* MnRuP in P-62m: r²SCAN root-mean-square Fermi velocity 4.19 10⁵ m/s
* CaIr<sub>2</sub>B<sub>2</sub> in Fddd: r²SCAN root-mean-square Fermi velocity 4.86 10⁵ m/s
* BaHf<sub>4</sub>S<sub>8</sub> in R-3m: r²SCAN root-mean-square Fermi velocity 4.95 10⁵ m/s, ratio of the middle to the lowest plasma frequency 4.9
* LiLu<sub>3</sub>O<sub>4</sub> in Pm-3m: r²SCAN root-mean-square Fermi velocity 9.75 10⁵ m/s
* cubic perovskite SrNbO<sub>3</sub> in Pm-3m: r²SCAN root-mean-square Fermi velocity 7.00 10⁵ m/s
* YZnSn in P63/mmc: r²SCAN root-mean-square Fermi velocity 5.32 10⁵ m/s, ratio of the middle to the lowest plasma frequency 1.4
* Mn<sub>2</sub>Cu<sub>4</sub>InAl in R-3m: r²SCAN root-mean-square Fermi velocity 8.78 10⁵ m/s, excess of the majority spin's squared plasma frequency over the minority's 25.8 eV²
* silver(II) oxide (AgO) in I4<sub>1</sub>/acd: r²SCAN root-mean-square Fermi velocity 3.11 10⁵ m/s
* Ti<sub>2</sub>NiN in Cmcm: r²SCAN root-mean-square Fermi velocity 2.63 10⁵ m/s, ratio of the highest to the lowest plasma frequency 1.19
* CsNaCo4As4 in P4/mmm: r²SCAN root-mean-square Fermi velocity 4.50 10⁵ m/s, ratio of the middle to the lowest plasma frequency 2.9
* Nb4MoSb4 in I4/m: r²SCAN root-mean-square Fermi velocity 3.27 10⁵ m/s
* LiNi<sub>2</sub>Si in Fm-3m: r²SCAN root-mean-square Fermi velocity 5.95 10⁵ m/s